Formula	Symmetry	System	Functional	Remark	Result	experimental value
NbTa	Cmmm, #65	-	DFT (PBE)	-	volume per atom 18.2 Å^3/atom	-
HfZrW4	F-43m	+3% biaxial strain in the (001) plane	MACE-MPA-0 (machine-learned potential)	-	energy relative to the unstrained structure 31.80 meV atom⁻¹; avg. in-plane stress (+ = tension) 8.852 GPa	-
InAgO	Cmme, #67	-	DFT (PBE)	-	density 6.398 g/cm³; mean distance to the closest neighbouring atom 2.163 angstrom; cell parameter a 6.375 angstrom; b-axis lattice constant 8.434 angstrom; unit-cell edge length c 4.609 angstrom; mean bond length between the Ag site and its 2 nearest neighbours 2.087 angstrom	-
tungsten telluride	-	sheet	DFT (PBE)	-	E_vac − E_F 4.39 eV	-
Cu2AuBi	F-43m	-	DFT (PBEsol)	-	density 12.66 g/cm³; mean distance to the closest neighbouring atom 2.831 angstrom; cell parameter a 6.539 angstrom; mean bond length between the Bi site and its 8 nearest neighbours 2.831 angstrom	-
Ti₃Nb₂N₅	Immm, #71	-	DFT (PBEsol)	-	computed VBM–CBM gap 0.00 eV	-
Co₃NiSi₄	R3, #146	at p = 4 GPa	DFT (PBE)	-	volume per atom 10.8 Å^3/atom	-
PbSi3Ge4	Cm	-	PET-MAD-S 1.6 (machine-learned potential)	-	formation enthalpy 0.15 eV per atom	-
SiSn	P63mc	-	DFT-LDA	-	total-energy difference E − E_Pm 0.44 meV atom⁻¹	-
PtNi₃Al₄	P4/mmm, #123	biaxially strained by +2.4% in the (001) plane	DFT (PBE)	-	volume per atom 12.9 Å^3/atom	-
wurtzite germanium carbide	P6₃mc, #186	input structure: wurtzite (B4)	PET-MAD-S 1.6+D3(BJ) (machine-learned potential)	-	transverse acoustic velocity v_T in polycrystalline form 4.990 km/s; Debye temperature (elastic) 718.8 K	-
FeSb2	Pnnm	started as Pnnm	DFT (r2SCAN)	doubtful: it includes the strain energy of another functional's geometry	formation enthalpy 0.15 eV per atom	formation enthalpy -15.1 kJ/mol, or -0.0522 eV/atom (298 K)
Ga₅P₃As₂	I4̄m2, #119	-	DFT (PBE)	-	formation enthalpy -0.38 eV per atom	-
Rb2CaSnBr6	P4/mmm	-	PET-OMat-S (machine-learned potential)	without LO-TO splitting	maximum zone-center phonon frequency (no LO-TO splitting) 191 cm^-1	-
2H-tungsten disulphide	-	-	r²SCAN+rVV10	-	G_Hill 43.46 GPa; Young's modulus E in the Hill approximation 105.5 GPa; single-crystal elastic constant C11 255.8 GPa; single-crystal elastic constant C12 59.73 GPa; single-crystal elastic constant C13 10.61 GPa	WS2 (P63/mmc): Young's modulus 302.4 GPa (monolayer)
ScCu₂GaO₄	P2/m, #10	-	DFT (PBE)	-	formation enthalpy -1.82 eV per atom	-